First-principles data

Q: What does DD-PBE0 on r²SCAN geometries give for an Mo atom dissolved interstitially in amorphous CaMgSi₂O₆ (q = +2, midgap Fermi level, mean over the most stable site in each supercell) (remark: not checked against measurements; a learned potential made the glass; this method may prefer other sites)?
A: The solution energy (against a free Mo atom) is -4.19 eV.

Q: What does r²SCAN ΔSCF on HSE06 geometries give for a Si atom (bonded to 3 Si at 2.35 to 2.42 Å; 2.1 Å from the defect's centre; 8.8 Å into the Si from the interface) at a Si vacancy (charge -2; 8.6 Å into the Si from the interface) in a stack of SiO₂-on-silicon system with (110) substrate orientation (remark: atoms' shifts narrowly missed their lab check; one small model of the interface; the frozen core made Si's shifts 12% too large in test molecules)?
A: The core-level Si 2p binding-energy shift (relative to the same atom without the defect) is -0.97 eV.

Q: What does rev-vdW-DF2//r²SCAN+rVV10 give for the reaction O-AlMe(OH)* + H2O → O-Al(OH)2* + CH4 (co-reactant's ligand exchange; following O-H* + AlMe3 → O-AlMe2* + CH4 and then O-AlMe2* + H2O → O-AlMe(OH)* + CH4; the grafted Al is bonded to one O and one OH of the surface) on α-cristobalite SiO2(101) with 4.9 single silanols per nm² (1.63 nm² cell) (remark: r2SCAN+rVV10 missed its lab check on barriers)?
A: The activation barrier (from the adsorbed state) is 1.29 eV, the transition-state energy (relative to the separated reactants) is 0.28 eV and the reverse barrier (from the adsorbed products) is 1.71 eV.

Q: What does HSE06 hybrid DFT give for interstitial hydrogen near the GeO₂/Ge(001) heterointerface (0.3 Å from interface 2 in a-GeO₂, bonded to 1 O for q = +1 and to 1 O for q = -1) (remark: one site in one model; the H stays a proton, with its electrons on the stack's own atoms)?
A: The net spin moment (charge state 0) is 1 μB, the length of the H atom's shortest bond, to O (charge state 0) is 0.977 Å, the intrinsic atomic orbital (IAO) charge of the H atom (charge state 0) is 0.39 e and the largest Hirshfeld spin of one atom, on Ge (charge state 0) is 0.39 μB.

Task: estimate the PBEsol ΔSCF on r²SCAN+rVV10 geometries result for an O atom (bonded to O, and to Ti of the surface; one of 2 alike) of intact adsorbed O3 on TiN(111) slab capped by a complete layer of NH in place of the next N plane (1.08 nm⁻² coverage) (remark: its lab check passed, but had no case like this; an idealized termination; at best metastable, as a reacted form is lower; a bond of the surface opens).
Answer: core-level O 1s binding energy (from the Fermi level, calibrated to one measured line) 531.25 eV

Task: estimate the r²SCAN on HSE06 geometries result for Hf-site La (LaHf) in o-HfO₂ (Pca2₁) (charge +2, spin 3/2, about C1 symmetry, nucleus: Hf with 7 O at 2.01 to 2.21 Å, 2.19 Å from the atom with the most spin) (remark: a lower, rearranged state exists; the ground state is unsure; the defect's images may have set the spin's place; the electron may be partly the host's own; the isotropic part lacks core polarization).
Answer: isotropic ¹⁷⁷Hf hyperfine coupling a -9.87 MHz and axial ¹⁷⁷Hf hyperfine coupling b (A∥ = a + 2b) -0.22 MHz

Task: estimate the HSE06-D3//r²SCAN+rVV10 result for GaMe3 adsorbed on bare diamond(100), with symmetric dimers (2×1) (coverage 0.99 per nm², reacted: split into GaCH3 (on C) and 2 × CH3 (on C), 2 Ga-C bonds opened) (remark: the same calculation in r2SCAN+rVV10 missed its lab check; other products may be lower).
Answer: reactive adsorption energy from the gas (negative if exothermic) -5.45 eV

Task: estimate the r²SCAN on r²SCAN+rVV10 geometries result for the reaction Sr-O + H2 → Sr-H + H-O of one molecule with one Sr-O bond in glassy SrTiO₃ (one scissile bond of 2.54 Å picked for a low-energy TS, attacked Sr centre bearing 7 O, departing O bearing 1 Ti and 3 Sr at 100°, 104° and 146° to the scissile bond) (remark: the same calculation in r2SCAN+rVV10 missed its lab check on reaction energies; a learned potential made the glass; other bonds change too; the search is unsure in glasses with a metal; reducing the cations instead may be far more favourable; the attacked bond doesn't fully break).
Answer: reaction energy (from the free gas and the empty glass, negative if favourable) 0.34 eV

Q: What does r2SCAN meta-GGA give for the Zr–Si complex (ZrAl–SiAl) in alpha-Al₂O₃ (charge-state-specific ground-state geometry) (remark: not checked against measurements)?
A: The transition level above valence band (0/-2) is 6.58 eV, the pressure coefficient of the transition level's height above the valence band (0/-2) is 30 meV/GPa and the pressure coefficient of the transition level's depth below the conduction band (0/-2) is 19 meV/GPa.

Q: What does r2SCAN meta-GGA give for an O atom (neighbours Ga at 1.89 Å (which has 4 O), Ga at 1.93 Å (4 O), Ga at 2.07 Å (4 O); 3.15 Å from the defect) at an O vacancy (charge +2; the missing O was bonded to 2 Ga and 2 Zn; nearest metals Ga at 2.2 Å, Ga at 2.4 Å, Zn at 2.5 Å, Zn at 2.8 Å and Ga at 3.4 Å) in gallium zinc oxide (amorphous, 5 Ga per 1 Zn) (remark: such values missed their lab check; a learned potential made the glass)?
A: The quadrupole coupling C_Q of ¹⁷O is 6.08 MHz and the field-gradient asymmetry η is 0.45.

Task: estimate the RPBE on rescaled rev-vdW-DF2 geometries result for Zr in place of one Pt atom 4.0 Å below the Si-terminated PtSi(011) surface (axes b < a < c) (remark: the same calculation in rev-vdW-DF2 missed its lab check on pure metals).
Answer: substitution energy (Zr taken from solid Zr, Pt returned to solid Pt) 0.64 eV

Task: estimate the CCSD(T)//ωB97X-D3(BJ) result for the vapor-phase conversion of InHCl₂ and SiH₄ into InH₂Cl and SiH₃Cl by exchange of ligands (remark: not checked against measurements; its basis overbinds saddles with such heavy atoms, so the barrier is probably too low).
Answer: activation enthalpy at 298 K (from separated reactants, singlet path) 78.7 kJ/mol

Task: estimate the optB86b-vdW on r²SCAN geometries result for vacancy-mediated migration of Cu in Al₃Ru₂ (I4/mmm) (replacing aluminum, with an aluminum-site vacancy as its partner) (remark: the same calculation in r2SCAN missed its lab check; an upper bound).
Answer: activation energy of diffusion at a fixed vacancy concentration 0.79 eV

Q: What does r²SCAN-D4//ωB97X-D3(BJ) give for the vapor-phase conversion of WO₂Cl₂ and AlH(CH₃)₂ into WH(O)₂Cl and Al(CH₃)₂Cl by exchange of ligands (remark: not checked against measurements)?
A: The transition-state enthalpy at 298 K (relative to the separated reactants, singlet path, step 2 of 2) is -71.2 kJ/mol.

Task: estimate the DFT (PBEsol) result for the solute element Co at the (100)-oriented free surface of Cu (Fm-3m) (unreconstructed vicinal (9 -1 1) surface, steps along [011], terrace width 11.4 Å, one Co per 7.6 Å of step length, Co substituting for a surface-layer Cu atom at the foot of the step).
Answer: height above the unrelaxed step edge -1.79 Å, offset from the unrelaxed step edge towards the lower terrace 1.25 Å and shortest Co-Cu distance 2.45 Å

Q: What does harmonic transition-state theory on RPBE//rev-vdW-DF2 give for the reaction Mo((CH3)3CN)2Cl2* → Mo(CH3C(CH2)(CH3)N)((CH3)3CN)Cl2* + H* on Mo(110) precovered with 6.8 Cl per nm² (1.75 nm² cell) (remark: may be too fast, as any rise to the separated fragments isn't counted)?
A: The log10 of the reaction probability per collision from the gas (300 °C, if the layer doesn't block it) is -39.3.

Q: What does rev-vdW-DF2 give for an adlayer of acac on Al/Cu-terminated θ-CuAl2(101) (1.41 nm² cell, acac: acetylacetonate) (remark: not checked against measurements; the surface itself rearranges)?
A: The mean formation energy per adsorbate (4.3 per nm², against CH4(g), H2O(g) and H2(g)) is 4.14 eV.

Task: estimate the RPBE result for diffusion of the pair of substitutional Sb and a vacancy on Si sites along the coincidence interface of tetragonal MoSi2(110) with Ti-terminated TiN(111) (4:9 surface unit cells, twist angle 0.1°, in-plane strain in TiN of 0.9% and 0.6%) (remark: the same calculation in r2SCAN missed its lab check; an idealized interface).
Answer: segregation energy from the same defect in bulk MoSi2 (negative if bound) -1.20 eV

Task: estimate the r2SCAN meta-GGA result for Bᵢ migration in Ti₅Si₃ (P6₃/mcm) (top of the minimum-energy path for diffusion along [001], 3 Ti and 1 Si in the coordination shell of B).
Answer: vibrational energy ħω of B in the fixed host (lower of two modes across the path) 56 meV and vibrational energy ħω of B in the fixed host (higher of two modes across the path) 93 meV

Task: estimate the r2SCAN meta-GGA result for a Zn atom (neighbours O at 1.98, 1.99, 2.17 and 2.20 Å; H at 1.67 Å; nearest metal Zn at 2.92 Å; 1.67 Å from the defect) at interstitial H (charge -1; as H on metal; nearest metals Zn at 1.7 Å, Zn at 2.0 Å, In at 2.0 Å, In at 2.8 Å and Zn at 3.3 Å) in indium zinc oxide (amorphous, 1 In per 2 Zn) (remark: such values missed their lab check; a learned potential made the glass; it may ionize in a larger cell; usually not the lowest form at this charge).
Answer: quadrupole coupling C_Q of ⁶⁷Zn -19.3 MHz and field-gradient asymmetry η 0.74

Q: What does ωB97M-V/SMD//B3LYP-D4 give for Si–Si bond oxidation by H₂O₂ in water (SiF₃-Si(SiH₃)(GeH₃)₂ cluster model of SiGe) (multistep oxidation in 1 M etchant with 3 extra explicit solvent waters) (remark: this method missed its lab check; the change with temperature is unreliable)?
A: The Gibbs energy barrier at 80 °C (largest rise from the reactants or any minimum reached first) is 76.6 kJ/mol and the log10 of the Eyring rate per bond in s⁻¹ (80 °C, 1 mol/L of etchant) is 1.5.

Q: What does rev-vdW-DF2//r²SCAN+rVV10 give for the reaction SiH2Cl2(g) → SiH2Cl* + Cl* (dissociative adsorption; SiH2Cl goes to the In adatom and Cl to the In rest atom) at an adatom and the nearest rest atom (bare In and bare In) on clean InN(0001)-(2×2) with In adatoms (in-plane supercell area 1.30 nm²) (remark: r2SCAN+rVV10 missed its lab check on barriers; a lower path may exist; its electronic state is in doubt; the path was followed in a higher electronic state)?
A: The activation barrier (from the adsorbed state) is 0.58 eV, the transition-state energy (relative to the separated reactants) is 0.12 eV, the reverse barrier is 1.70 eV and the overall barrier (largest rise from any state to a later one) is 0.58 eV.

Task: estimate the r²SCAN+rVV10 result for a HfS₂-supported HfSSe layer (Se-Hf-S bottom to top) under the AbC AcB → AbC BaC sliding transition (sites labeled bottom to top, uppercase for anions and lowercase for cations, strained to the same lattice parameter) (remark: not checked against measurements).
Answer: lattice constant 3.656 Å, biaxial strain of the HfS2 layer 0.80 %, biaxial strain of the HfSSe (Se-Hf-S from the bottom) layer -0.83 %, magnitude of the electrostatic potential step across a lone HfSSe layer on this lattice 0.040 V, change in the electrostatic potential step (vacuum above minus below) -94.8 mV and switchable 2D polarization (half the magnitude of the change in the vertical dipole per area) 0.420 pC/m

Q: What does r2SCAN meta-GGA give for an O atom (bonded to 2 In and 1 Zn; 3.41 Å from the defect) at interstitial H (charge +1; as a hydroxyl; nearest metals In at 2.6 Å, Ga at 2.7 Å, In at 2.7 Å, In at 3.3 Å and In at 3.4 Å) in amorphous InGaZnO_x (In/Ga/Zn molar ratio 10/1/1) (remark: not checked against measurements; a learned potential made the glass; includes a lasting rearrangement of the glass; without the cell's charged background, about 0.2 eV higher per unit of positive charge; with the core hole its sign may differ)?
A: The initial-state O 1s binding-energy shift (relative to its element's mean in the defect-free film) is -0.35 eV and the initial-state O 1s binding-energy shift (relative to the same atom without the defect) is -0.10 eV.